Formula  Space group  Case  Theory  Remark  Surface energy [J/m²]
sulvanite-type copper vanadium selenide (211) surface  -  -  r2SCAN+rVV10  may be polar  0.80
Mg3TaIr4  P4/mmm  (001) surface  r2SCAN  -  2.17
pyrite-type rhodium ditelluride (100) surface  -  -  r2SCAN  -  0.44
Sc$_4$Zn$_3$Ga (01$\bar{1}$2) surface  No. 166  -  r2SCAN  -  1.56
PrGeO (0001) surface  No. 166  -  r2SCAN  -  0.88
Sc$_3$BO$_6$ (101) surface  No. 62  -  r2SCAN  -  1.49
Sr2CuGa  Amm2  (001) surface  r2SCAN  -  0.42
MgAlCrO4  Imma  (001) surface  r2SCAN+U  -  1.76